First-principles data

Sr2LaBeO5 (Pnma) / hybrid DFT (HSE06) / calculated VBM–CBM gap: 1.0 eV
DyICl2 (Cmcm) / optB88-vdW / V/N: 28 Å³ per atom
NbTcBe4 (P63mc), spin-orbit: if heavy / DFT (r2SCAN) / r2SCAN resistivity of a square wire of width 8 nm at 300 K, including any spin-orbit correction: 84.7 uOhm cm
Zr3RuO (Cmcm), temperature: 300 / self-consistent phonons (a learned potential corrected by r2SCAN, on DFT's structure as the potential relaxed it when warm) / lowest static mode wavenumber in the superlattice at 300 K from SCPH using an r2SCAN-corrected machine-learned force field: 1 cm-1 / static frequency of the softest cell-doubling mode at 300 K (SCPH, r2SCAN-corrected potential): 1 cm-1 / static frequency of the lowest-lying zone-centre optic mode at 300 K by SCPH with an interatomic potential corrected to the r2SCAN level: 75 cm-1 / SCPH anharmonicity parameter σ at T = 300 K with quantum nuclear motion, using an interatomic potential corrected to the r2SCAN level: 0.23 / equilibrium volume at 300 K (SCPH, r2SCAN-corrected MLIP): 16.94 Å³ per atom / vibrational contribution to the free energy at 300 K by SCPH with an interatomic potential corrected to the r2SCAN level: -9.2 meV per atom
La4O (Pm-3m) / r2SCAN+rVV10 / modulus of rigidity (G): 25 GPa / modulus of elasticity in tension: 64 GPa
HgGa4As4S (R3m) / DFT (r2SCAN) / net magnetic moment μ: 0.0 μB/atom
BaMn2Fe4O11 (P63/mmc) / r2SCAN+U / net magnetic moment μ: 0.2 μB/atom
Ho2Sc3Se6 (C2/m) / phonons alone in r2SCAN, at 300 K / electronic mean free path ℓ at T = 300 K calculated with r²SCAN: 5.3 nm